Computed values

Calculations on interstitial H beneath the Si-terminated C49-TiSi2(021) surface (axes a < c < b, 1.2 H atoms/nm², most stable site 2.37 to 4.73 Å deep) with rev-vdW-DF2 (remark: the real surface would probably be partly covered by its own adatoms) yield a H z-coordinate relative to the top atoms of the clean slab (positive towards vacuum) of -3.88 angstrom, a shortest H–Si distance of 1.74 angstrom, a shortest H–Ti distance of 1.90 angstrom and a Bader charge of the hydrogen atom of -0.60 e.